Crystal	Case	Method	Remark	Result
amorphous In-Ga-Zn oxide (In:Ga:Zn = 2:2:1)	In atom (bonded to 6 O; 2.64 Å from the defect) at interstitial H (charge -1; as H on metal; nearest metals Ga at 1.5 Å, Ga at 2.5 Å, In at 2.6 Å, In at 3.0 Å and In at 3.1 Å)	DFT (r2SCAN)	such values missed their lab check, which had only other elements; a learned potential made the glass; usually not the lowest form at this charge; includes a lasting rearrangement of the glass; the sign means little, as η is near 1	¹¹⁵In quadrupole coupling C_Q (eQV_zz/h) -155 MHz; quadrupole asymmetry parameter η 0.91
Br atom adsorbed on the Al/Sc-terminated (111) surface of Al3Sc	-	detailed balance with unit sticking on r2SCAN+rVV10//rev-vdW-DF2	the same calculation in rev-vdW-DF2 missed its lab check on binding energies	log₁₀ of the desorption rate coefficient in s⁻¹ at 200 °C -24.3; log₁₀ of the desorption rate coefficient in s⁻¹ at 300 °C -17.6; log₁₀ of the desorption rate coefficient in s⁻¹ at 400 °C -13.0
adsorbed AlCl3 on Si(111):OH with every surface Si site bearing one OH	non-dissociative adsorption, θ = 0.87 nm⁻²	rev-vdW-DF2//r2SCAN+rVV10	not checked against measurements; an idealized termination	adsorption energy E_ads, with ½ E(Al2Cl6) as the adsorbate reference -1.16 eV
gaseous VH⁻	anion of: vanadium monohydride	ωB97M-V//ωB97X-D3(BJ)	-	ground-state multiplicity 4